Calculated properties

Task: estimate the transition-state theory on rev-vdW-DF2//r²SCAN+rVV10 result for the reaction O-H* + RuCp2 → O-Ru(C5H5)* + CpH (RuCp2 = bis(cyclopentadienyl)ruthenium) at a full inhibitor layer of (dimethylamino)trimethylsilane (bound by SiMe3(NMe2) + H* → SiC3H9* + C2H7N; 2.8 per nm²) on amorphous SiO<sub>2</sub> film surface with an areal OH density of 4.1/nm² (surface cell area 1.45 nm², p = 10 Pa) (remark: not checked against measurements; one patch of a glass that a learned potential made; the slab has a lower form; with estimated vibrations).
Answer: log10 of the site-normalised net rate (s⁻¹) at 150 °C, parallel reactions not considered -42.7, log10 of the site-normalised net rate (s⁻¹) at 250 °C, parallel reactions not considered -34.7 and log10 of the site-normalised net rate (s⁻¹) at 350 °C, parallel reactions not considered -29.2

Task: estimate the transition-state theory on rev-vdW-DF2//r²SCAN+rVV10 result for the reaction [C5H14NSi]* + Ru(EtCp)(dmpd) → dmpd* + [C5H14NSi]Ru(EtCp)* (Ru(EtCp)(dmpd) = (2,4-dimethylpentadienyl)(ethylcyclopentadienyl)ruthenium) at a full inhibitor layer of (dimethylamino)trimethylsilane (bound by SiMe3(NMe2) → SiC5H14N* + ½ H2; 1.9 per nm²) on bare Ru(0001) (1.57 nm² cell, gas at 10 Pa) (remark: not checked against measurements; from a constrained structure, not a true saddle; the final products' energy is unknown; with estimated vibrations).
Answer: log10 of the site-normalised net rate (s⁻¹) at 150 °C, parallel reactions not considered -49.2, log10 of the site-normalised net rate (s⁻¹) at 250 °C, parallel reactions not considered -40.0 and log10 of the site-normalised net rate (s⁻¹) at 350 °C, parallel reactions not considered -33.7

Q: What does transition-state theory on r²SCAN+rVV10 give for the reaction C6H4N3* + H* → benzotriazole at a full inhibitor layer of benzotriazole (bound by benzotriazole + OH* → C6H4N3* + H2O; 3.6 per nm²) on amorphous Al<sub>2</sub>O<sub>3</sub> film surface with an areal OH density of 7.2/nm² (1.11 nm² surface unit cell) (remark: this method missed its lab check on layers' densities and losses; one patch of a glass that a learned potential made; other bonds change too; the loss may only thin the layer; the slab has a lower form)?
A: The log10 of the site-normalised net rate (s⁻¹) at 150 °C, parallel reactions not considered is -0.5, the log10 of the site-normalised net rate (s⁻¹) at 250 °C, parallel reactions not considered is 3.0, the log10 of the site-normalised net rate (s⁻¹) at 350 °C, parallel reactions not considered is 5.3 and the log10 of the site-normalised net rate (s⁻¹) at 450 °C, parallel reactions not considered is 7.0.

Q: What does transition-state theory on rev-vdW-DF2//r²SCAN+rVV10 give for the reaction [CH2O]* + Mo(NtBu)2(NMe2)2 → NMe2* + [CH2O]Mo(NtBu)2(NMe2)* (Mo(NtBu)2(NMe2)2 = bis(tert-butylimido)bis(dimethylamido)molybdenum) at a full inhibitor layer of trimethoxy(propyl)silane (bound by Si(nPr)(OMe)3 → SiC5H13O2* + CH2O* + ½ H2; 2.0 per nm²), less one molecule per cell, on bare (110) face of molybdenum (surface cell area 1.54 nm², p = 10 Pa) (remark: not checked against measurements; the product can fall back, so it assumes a further step that takes 1 s; with estimated vibrations)?
A: The log10 of the site-normalised net rate (s⁻¹) at 150 °C, parallel reactions not considered is -8.5, the log10 of the site-normalised net rate (s⁻¹) at 250 °C, parallel reactions not considered is -10.6 and the log10 of the site-normalised net rate (s⁻¹) at 350 °C, parallel reactions not considered is -12.0.